First-principles data

[r2SCAN] Li1 N2 Ta1 (space group Fd-3m, No. 227): formation enthalpy = -1.22 eV/atom
[DD-RSH-CAM with spin-orbit coupling] Ca2(CN2)Te (space group C2/m): theoretical E_g = 3.55 eV